First-principles data

formula	case	theory	remark	Bader charge on the attacked W atom [e]	partial charge (Bader) on the leaving O [e]
WO3 in non-crystalline form	reaction W-O + H2 → W-H + H-O of one molecule with one W-O bond, at one 1.7 Å bond picked for a low product, with the attacked W bonded to 4 O, and the leaving O to 1 W, before the molecule comes	r2SCAN+rVV10	a learned potential made the glass; its cells are open ones, with large voids	2.89	-0.84